DFT results

Compound	Method	Remark	Result
CuPd(110) on SnO2(110) (rutile structure)	r2SCAN+rVV10 with HSE06 band edges	-	barrier height ΦBn 0.107 eV
zinc-blende BeTe(110) deposited on tetragonal SnO2(100)	r2SCAN+rVV10	-	ideal work of separation 1.12 J/m^2; smallest cross-interface atomic separation 1.48 Å; dipole potential step across the interface -0.669 eV
Fm-3m LiCl(100) on P63mc ZnO(10-10)	r2SCAN+rVV10	-	ideal work of separation 0.700 J/m^2; smallest cross-interface atomic separation 1.91 Å; dipole potential step across the interface -0.253 eV
P63/mmc GaSe(0001) on P63mc ZnO(0001)A	r2SCAN+rVV10 with HSE06 band edges	-	valence-band offset (film minus the substrate) 2.04 eV; conduction-band offset (film minus the substrate) 1.32 eV
tetragonal CuInS2(103) with a stannite Ag2ZnSnS4(103) overlayer	r2SCAN+rVV10 with HSE06 band edges	-	valence-band offset (film minus the substrate) -0.341 eV; conduction-band offset (film minus the substrate) -0.204 eV
bcc Na(110)/zinc-blende ZnTe(110) interface	r2SCAN+rVV10 with HSE06 band edges	this method failed a lab check: a barrier's change between two metals on one substrate	barrier height ΦBn 1.31 eV; barrier height ΦBp 0.724 eV
Fd-3m TiW(110) [bcc (110)] on F-43m InSb(110)	r2SCAN+rVV10 with HSE06 band edges	this method failed a lab check: a barrier's change between two metals on one substrate	barrier height ΦBn -0.517 eV; barrier height ΦBp 0.605 eV
CdBr2/In2Se3-tet van der Waals heterostructure	r2SCAN+rVV10 with HSE06 band edges	this method failed a lab check: barrier for holes	valence-band offset (bottom layer minus the top layer) 2.41 eV